When diffusion of the pair of substitutional P and a vacancy on Al sites along the Σ5 (310)[001] symmetric tilt grain boundary in L12 Al3Sc is calculated with r²SCAN (remark: not checked against measurements), the ΔE_seg (reference: same defect in bulk Al3Sc, negative = segregation favored) is -2.10 eV.

We ran RPBE on diffusion of the interstitial N along the coincidence interface of Al3Sc(111) with Ti-terminated TiN(111) (matched at 1:4 surface cells, rotated by 0°, TiN strained by -3.4% and -3.4%) (remark: the same calculation in r2SCAN missed its lab check; an idealized interface) and found that its ΔE_seg (reference: same defect in bulk Al3Sc, negative = segregation favored) is -0.91 eV.

When diffusion of the interstitial C along the coincidence interface of Al3Sc(111) with N-terminated wurtzite AlN(000-1) (4:13 coincidence cell, rotation angle 13.9°, AlN strained by 3.2% and 3.2%) is calculated with PBEsol (remark: the same calculation in r2SCAN missed its lab check; an idealized interface), the ΔE_seg (reference: same defect in bulk Al3Sc, negative = segregation favored) is -1.17 eV.